First-principles data

FeSr2N2 in C2/m, #12 by DFT-r2SCAN → bulk elastic modulus 60 GPa
PtLaCaGe2 in C2/m, #12 by DFT-r2SCAN → bulk elastic modulus 75 GPa
In4Mg9 in I4/m, #87 by DFT-r2SCAN → bulk elastic modulus 45 GPa
ZrTeSe in P63mc, #186 by r2SCAN+rVV10 → bulk elastic modulus 29 GPa
TaZn2Al in P4/mmm by DFT-r2SCAN → bulk elastic modulus 145 GPa
SnHgCu2Se3S in Cm, #8 by DFT-r2SCAN → bulk elastic modulus 62 GPa
C14 YMg2 in P63/mmc by DFT-r2SCAN → bulk elastic modulus 45 GPa
BaSr2F in Fd-3m by r2SCAN+rVV10 → bulk elastic modulus 20 GPa